Simulation summary

## one fluorine atom introduced into the amorphous Ti47N33O20 structure, averaged over supercells, no ZPE correction
r2SCAN results
remark: not checked against measurements; a site's energy may be too low, if the glass itself settled; a most stable site has a host atom moved to another place, and a lower one may have been missed; the glass itself settled at a site, which makes this unsure; the glass itself settled at a saddle, which makes this unsure; a cell of the glass isn't fully settled; the settled glass's own saddles weren't calculated, which makes the barrier unsure; for H in metallic glasses such barriers are mostly above the measured ones; a learned potential made the glass
diffusion barrier: 2.67 eV